compound  symmetry  theory  modulus of rigidity (G) [GPa]  E-modulus [GPa]
Sr2ZnAsN  P4/mmm  r²SCAN  44  107
Mo2V4N7  No. 186  r²SCAN  243  587